First-principles data

When a sheet of WMoSeS2Te (+1.6% uniaxial strain along a shortest lattice vector, other dimensions held) is calculated with DFT (PBE), the theoretical energy band gap is 1.34 eV.